1. cubic InAs (#216), W replacing In, charge state +1, 2 unpaired electrons, free-carrier scattering neglected, defect concentration 1 × 10²⁰ cm⁻³: PBEsol (partly with r2SCAN force constants) + T-matrix and Boltzmann transport (remark: the same calculation in r2SCAN missed its lab check on dopants that give free carriers; the defect's scattering is probably a little low; leaves out scattering by the defect's spin or reorientation; the host's gap nearly or wholly closes in this functional) mean phonon-defect scattering rate (0.5 THz) 0.082 ns⁻¹, mean phonon-defect scattering rate (1 THz) 5.1 ns⁻¹, mean phonon-defect scattering rate (1.5 THz) 41 ns⁻¹, mean phonon-defect scattering rate (2 THz) 30 ns⁻¹
2. 3C-SiC (#216), Cu replacing C, 1 × 10²⁰ cm⁻³ defects in the +2 charge state, 1 unpaired electron each, excluding scattering by free carriers: PBEsol (partly with r2SCAN force constants) + T-matrix and Boltzmann transport (remark: the same calculation in r2SCAN missed its lab check on dopants that give free carriers; the defect's scattering is probably a little low; leaves out scattering by the defect's spin or reorientation; rough, as its electronic state depends on the k-points; sensitive to a small gap between the defect's levels) mean phonon-defect scattering rate (2 THz) 8.1 ns⁻¹, mean phonon-defect scattering rate (3 THz) 260 ns⁻¹, mean phonon-defect scattering rate (4 THz) 64 ns⁻¹, mean phonon-defect scattering rate (6 THz) 170 ns⁻¹, mean phonon-defect scattering rate (8 THz) 160 ns⁻¹, mean phonon-defect scattering rate (12 THz) 160 ns⁻¹
3. B1 MgO, Al interstitial defect, charge +1, defect conc. 1E20 cm-3, w/o free-carrier scattering: HSE06 (partly with r2SCAN force constants) + T-matrix and Boltzmann transport (remark: the same calculation in r2SCAN missed its lab check on dopants that give free carriers; the defect's scattering is probably a little low) mean phonon-defect scattering rate (2 THz) 14 ns⁻¹, mean phonon-defect scattering rate (3 THz) 140 ns⁻¹, mean phonon-defect scattering rate (4 THz) 370 ns⁻¹, mean phonon-defect scattering rate (6 THz) 310 ns⁻¹, mean phonon-defect scattering rate (8 THz) 310 ns⁻¹, mean phonon-defect scattering rate (12 THz) 320 ns⁻¹
4. beta-Si₃N₄ (#176), B replacing Si, charge-neutral paramagnetic centers with 1 unpaired electron, N_def = 1×10^20 cm^-3: r2SCAN + T-matrix and Boltzmann transport (remark: this method missed its lab check; leaves out scattering by the defect's spin or reorientation; this method makes the pure crystal's conductivity far too high) mean phonon-defect scattering rate (2 THz) 0.16 ns⁻¹, mean phonon-defect scattering rate (3 THz) 0.95 ns⁻¹, mean phonon-defect scattering rate (4 THz) 2.1 ns⁻¹, mean phonon-defect scattering rate (6 THz) 22 ns⁻¹, mean phonon-defect scattering rate (8 THz) 66 ns⁻¹, mean phonon-defect scattering rate (12 THz) 82 ns⁻¹
5. wurtzite ZnO (P63mc), N on O's site, neutral, 1 unpaired electron, 1e20 defects/cm³: PBEsol (partly with r2SCAN force constants) + T-matrix and Boltzmann transport (remark: the same calculation in r2SCAN missed its lab check; leaves out scattering by the defect's spin or reorientation; the change in the bonds probably reaches beyond the atoms calculated; sensitive to a small gap between the defect's levels) mean phonon-defect scattering rate (1.5 THz) 1.2 ns⁻¹, mean phonon-defect scattering rate (2 THz) 3.9 ns⁻¹, mean phonon-defect scattering rate (3 THz) 19 ns⁻¹, mean phonon-defect scattering rate (4 THz) 16 ns⁻¹
6. ZnInGaO4 (R3m), Co on Zn's site, ordered model, charge +1, 4 unpaired electrons, no free-carrier scattering, 1e20 defects/cm³: r2SCAN + T-matrix and Boltzmann transport (remark: this method missed its lab check on dopants that give free carriers; the defect's scattering is probably a little low; leaves out scattering by the defect's spin or reorientation; the change in the bonds probably reaches beyond the atoms calculated; the real, disordered material conducts heat much less well) mean phonon-defect scattering rate (0.5 THz) 0.0035 ns⁻¹, mean phonon-defect scattering rate (1 THz) 0.073 ns⁻¹, mean phonon-defect scattering rate (1.5 THz) 0.62 ns⁻¹, mean phonon-defect scattering rate (2 THz) 3.1 ns⁻¹, mean phonon-defect scattering rate (3 THz) 31 ns⁻¹, mean phonon-defect scattering rate (4 THz) 22 ns⁻¹
7. sphalerite ZnSe, Si replacing Se, charge state 0, 2 unpaired spins, defect concentration 1e20 cm⁻³: r2SCAN + T-matrix and Boltzmann transport (remark: this method missed its lab check; leaves out scattering by the defect's spin or reorientation; rough, as its electronic state depends on the k-points) mean phonon-defect scattering rate (0.5 THz) 1.3 ns⁻¹, mean phonon-defect scattering rate (1 THz) 160 ns⁻¹, mean phonon-defect scattering rate (1.5 THz) 59 ns⁻¹, mean phonon-defect scattering rate (2 THz) 50 ns⁻¹, mean phonon-defect scattering rate (3 THz) 36 ns⁻¹
8. β-Ga2O3 (C2/m), interstitial As, charge +5, no free-carrier scattering, 1e20 defects/cm³: PBEsol (partly with r2SCAN force constants) + T-matrix and Boltzmann transport (remark: the same calculation in r2SCAN missed its lab check on dopants that give free carriers; the defect's scattering is probably a little low; the longest shear waves are probably too slow) mean phonon-defect scattering rate (1 THz) 3.6 ns⁻¹
9. C (#227), Ba at a substitutional site, charge state +2, 2 unpaired electrons, free-carrier scattering neglected, defect concentration 1 × 10²⁰ cm⁻³: r2SCAN + T-matrix and Boltzmann transport (remark: this method missed its lab check on dopants that give free carriers; leaves out scattering by the defect's spin or reorientation) mean phonon-defect scattering rate (4 THz) 510 ns⁻¹, mean phonon-defect scattering rate (6 THz) 68 ns⁻¹, mean phonon-defect scattering rate (8 THz) 43 ns⁻¹, mean phonon-defect scattering rate (12 THz) 71 ns⁻¹, mean phonon-defect scattering rate (16 THz) 150 ns⁻¹, mean phonon-defect scattering rate (24 THz) 170 ns⁻¹
10. bixbyite In₂O₃, Ir replacing In, S₆-symmetry In site, charge +1, N↑ − N↓ = 1, free carriers not scattering phonons, 1e20 cm⁻³ defects: r2SCAN + T-matrix and Boltzmann transport (remark: this method missed its lab check on dopants that give free carriers; the defect's scattering is probably a little low; leaves out scattering by the defect's spin or reorientation) mean phonon-defect scattering rate (0.5 THz) 0.018 ns⁻¹, mean phonon-defect scattering rate (1 THz) 0.26 ns⁻¹, mean phonon-defect scattering rate (1.5 THz) 1.3 ns⁻¹, mean phonon-defect scattering rate (2 THz) 4.4 ns⁻¹, mean phonon-defect scattering rate (3 THz) 17 ns⁻¹, mean phonon-defect scattering rate (4 THz) 29 ns⁻¹